ωB97X-D3(BJ) predicts that the gas-phase oxidative addition Ir(MeC(NMe)2)(CO) + SiH2Cl2 → Ir(MeC(NMe)2)(SiH2Cl)Cl(CO) (Me-amd: N,N'-dimethylacetamidinate) has a silicon–chlorine distance across the broken bond in the product of 3.59 angstrom, a Mayer bond order between the formerly bonded Si and Cl atoms in the product of 0.04, a length of the new iridium–silicon bond in the reaction product of 2.27 angstrom, a Mayer's bond order for the new iridium-silicon bond in the reaction product of 1.09, a length of the new iridium–chlorine bond in the reaction product of 2.31 angstrom and a Mayer's bond order for the new iridium-chlorine bond in the reaction product of 0.84.
rev-vdW-DF2 predicts that AlH(CH3)2Cl adsorbed on the Al-terminated NiAl(100) surface (remark: a bond is so stretched that an adsorbate may be little more than its pieces; some starts fell apart, so it may be short-lived) has a shortest adsorbate-surface Al-Al bond length of 2.68 angstrom, a shortest interfacial C–Al bond, adsorbate C to surface Al of 2.04 angstrom, a shortest interfacial Cl–Al bond, adsorbate Cl to surface Al of 2.31 angstrom, a shortest interfacial H–Al bond, adsorbate H to surface Al of 1.73 angstrom, an Al–C bond length in the adsorbate of 1.97 angstrom and an Al–Cl bond length in the adsorbate of 2.41 angstrom.